Computed values

MnBaB2O5 (P2_1/c) by r²SCAN+U -> electron effective mass for density of states calculations 0.62 mₑ, effective density of states at the conduction band edge at room temperature 1.2e+19 cm^-3, ΔE to next CB (same spin) 0.78 eV, valence-band density-of-states effective mass 17 mₑ, effective density of states for holes at room temperature 1.7e+21 cm^-3, valence-band separation E_v1 − E_v2 within the VBM spin channel 0.39 eV